With r²SCAN+SOC, we obtain for Hf$_4$NbN$_4$ [I4/m, no. 87] a density of states within about 0.4 eV of the Fermi energy of 0.307 states/eV per atom.
With DFT (r2SCAN), we obtain for an arsenic-on-phosphorus substitution in Hf$_2$NiP [P$\bar{1}$, no. 2] (site fraction 1/8) a density of states within about 0.4 eV of the Fermi energy of 0.572 states/eV per atom.
Calculations on a neutral nitrogen monovacancy in Zr$_3$InN$_2$ [P6$_3$/mmc, no. 194] (simulation box of 36 atoms) with SG4 yield a density of states within about 0.4 eV of the Fermi energy of 0.494 states/eV per atom.
Calculations on a 2D form of Cu$_2$Sb$_2$S$_5$ with DFT (r2SCAN) yield a density of states within about 0.4 eV of the Fermi energy of 0.541 states/eV per atom.
With rVV10, we obtain for Hf$_3$TaSe$_8$ [P2/m, no. 10] a density of states within about 0.4 eV of the Fermi energy of 0.304 states/eV per atom.
With revTPSS, we obtain for MgCu2-type ScNi$_2$ (remark: doubtful: the average over energy may be far from the value at the Fermi level itself, and can even change the other way) a density of states within about 0.4 eV of the Fermi energy of 0.811 states/eV per atom.
With DFT-PBEsol, we obtain for a neutral hafnium monovacancy (14-fold site) in Hf$_6$RuGa$_2$ [P$\bar{6}$2m, no. 189] (simulation box of 27 atoms) a density of states within about 0.4 eV of the Fermi energy of 0.925 states/eV per atom.
Calculations on La$_8$AgSn$_2$ [C2/m, no. 12] with hybrid DFT (HSE06) yield a density of states within about 0.4 eV of the Fermi energy of 0.865 states/eV per atom.